We ran r2SCAN on the Mg_{Cu}–Mg_{Cu} complex in cuprite (Cu2O) (charge +2) (remark: such values missed their lab check, which had only other elements) and found that its ΔEB(Cu 2p) w.r.t. perfect bulk (initial-state approx., 1 atom, 4.6 Å from defect center) is 0.98 eV, its ΔEB(Cu 2p) w.r.t. perfect bulk (initial-state approx., 1 atom, 4.7 Å from defect center) is 1.05 eV, its ΔEB(Cu 2p) w.r.t. perfect bulk (initial-state approx., 1 atom, 5.4 Å from defect center) is 0.65 eV and its ΔEB(Cu 2p) w.r.t. perfect bulk (initial-state approx., 1 atom, 5.7 Å from defect center) is 1.36 eV.